Simulation summary

1. Cs₃Am₂Cl₈ (space group P1̄): r²SCAN+rVV10 calculated E_g^SOC 0.00 eV
2. Ni₇Sn₂GeAs₂ (space group I4/mmm): HSE06 calculated E_g^SOC 0.00 eV
3. Hf2CoSi2 (space group P4/mbm): r2SCAN calculated E_g^SOC 0.00 eV
4. MnIr₂ (space group Cm): r2SCAN calculated E_g^SOC 0.00 eV